| crystal | symmetry | case | method | remark | result |
|---|---|---|---|---|---|
| arsenopyrite-type FeAsTe | - | (010) face, film thickness 12.1 Å | HSEsol | - | electron affinity 4.47 eV |
| Ni4CuSe8 | F-43m | (001) face, film thickness 14.8 Å | HSE06 hybrid DFT | doubtful: it includes the strain energy of another functional's geometry | E_surf 0.27 J/m² |
| YRhBi2 | P4/nmm | (100) face, film thickness 4.5 Å | BEEF-vdW | doubtful: it includes the strain energy of another functional's geometry | E_surf 0.54 J/m² |
| Au4Zn3In | Pmma | Al_{In}, on 1 of 4 sublattice sites | DFT (PBEsol) | doubtful: the k-mesh, or the interpolation on it, may be too coarse | cell length a 8.671 angstrom; cell parameter along the b axis 6.743 angstrom; length of lattice vector c 4.417 angstrom |
| RuPt5 | P4/mmm | (110) face, film thickness 3.9 Å | r2SCAN meta-GGA | - | average nearest-neighbor distance 2.622 angstrom; slab thickness between the outermost nuclei 1.978 angstrom; minimum atomic pair distance r_min 2.396 angstrom |
| MgYHgIn | Imm2 | - | MVS | - | calculated electronic band gap 0.00 eV |
| Co2NiCu | I-4m2 | - | DFT (PBEsol) | - | DOS within ~0.2 eV of EF 1.117 states/eV per atom; average Fermi velocity 2.532 10⁵ m/s; spin polarization near EF -70.55 %; GH 93.19 GPa; Hill-averaged Young's modulus 244.6 GPa; elastic stiffness constant C11 281.9 GPa |
| CoNiAu2Sn8 | I4/mmm | - | DFT (PBEsol) | - | formation energy -0.15 eV atom⁻¹ |
| NaLiBe2As2 | P-3m1 | (11-20) face, film thickness 7.6 Å | DFT-LDA | - | electron affinity 3.35 eV |
| Ru2Pt3 | R-3m | (10-11) surface, 9.4 Å film | HSEsol | - | calculated electronic band gap 0.00 eV |
| Co4P4Te3Se | Pc | - | HSE06 hybrid DFT | - | B0 123 GPa |
| Ga3Al2P5 | C2 | (100) surface, 4.3 Å film | r2SCAN meta-GGA | - | electron affinity 4.20 eV |
| Fe6SiGe2 | P-62m | - | SCAN | - | volume 12.0 Å^3/atom |
| In2Ga3P3Sb2 | Cm | Sb_{Ga}× (next to 4 P), calculated in a cell of 30 atoms | r2SCAN meta-GGA | - | calculated HOMO-LUMO gap 0.000 eV |
| ZrIr2In | I4/mmm | - | r2SCAN meta-GGA | - | cell length a 4.329 angstrom; length of lattice vector c 7.293 angstrom |
| SnGe4Si9 | R3m | neutral Si-on-Ge antisite (next to 1 Si and 3 Sn), 42-atom cell, from the pure elements | r2SCAN meta-GGA | - | ΔEf 0.03 eV |
| Ti2Ta5Nb | I4/mmm | neutral Ta vacancy (next to 8 Ta), 32-atom cell, from the pure elements | PET-MAD-S 1.6 (machine-learned potential) | - | ΔEf 2.87 eV |
| MnGe4Se5 | I4 | (110) face, film thickness 12.3 Å | optPBE-vdW | - | largest atomic spin magnetic moment 4.183 μ_B |
| Cr2CoB2 | P4/mbm | (101) face, film thickness 5.2 Å | HSE06 hybrid DFT | - | magnetic moment 1.31 μ_B/atom |
| Si2Te | - | sheet | HISS | - | E_vac − E_VBM 4.69 eV |
| Co4Ga3Al | P4/mmm | (110) face, film thickness 8.0 Å | DFT (PBEsol) | - | E_surf 1.90 J/m² |
| Zr6CN2 | P-31m | - | MACE-MPA-0 (machine-learned potential) | - | volume 16.6 Å^3/atom |
| Ta2NbV2N5 | P3m1 | neutral vanadium on the Ta site (site 1 of 2), supercell size: 40 atoms, reference: pure elements | HSE06 hybrid DFT | doubtful: it includes the strain energy of another functional's geometry | ΔEf 0.11 eV |
| ScIn2Ga4AlAs8 | Pm | - | DFT (PBEsol) | doubtful: the gap is so narrow that the bands may be crossed or inverted | calculated electronic band gap 0.13 eV |
| Sr4HgPb2 | R-3m | - | PET-MAD-S 1.6 (machine-learned potential) | - | volume 37.7 Å^3/atom |
| omega-phase Ti | - | - | r2SCAN meta-GGA | - | DOS within ~0.2 eV of EF 0.839 states/eV per atom; average Fermi velocity 2.239 10⁵ m/s |
| Rh10SiGe5 | Pm | - | r2SCAN meta-GGA | - | DOS within ~0.4 eV of EF 0.497 states/eV per atom; energy relative to the composition-weighted average of Rh5Si3 and Rh5Ge3 in their Pbam forms 5.154 meV atom⁻¹ |
| YAlO3 | Pnma | Sn_{Al}, on 1 of 8 sublattice sites | r2SCAN meta-GGA | - | cell length a 5.455 angstrom; cell parameter along the b axis 7.486 angstrom; length of lattice vector c 5.235 angstrom; ⟨d⟩ from the doped site to its 6 NNs 2.148 angstrom; volume change per atom 5.044 % |
| MgCo | Fd-3m | N_{i}×, calculated in a cell of 24 atoms | DFT (PBEsol) | doubtful | net spin magnetisation per cell 13.68 μ_B |
| V4AgGaC2 | P-6m2 | - | MACE-MPA-0 (machine-learned potential) | - | formation energy -0.39 eV atom⁻¹ |
| Mg2YAu2 | I4/mmm | (100) surface, 4.0 Å film | TM | doubtful: it includes the strain energy of another functional's geometry | E_surf 1.21 J/m² |
| SiGeC2 | Pmn2_1 | - | PET-OMat-S (machine-learned potential) | - | B0 174 GPa |